Simulation summary

Ag₃AuO₂ (silver gold oxide) in R3̄m by r2SCAN meta-GGA (remark: no self-trapped carrier was found) → hole self-trapping energy 0.00 eV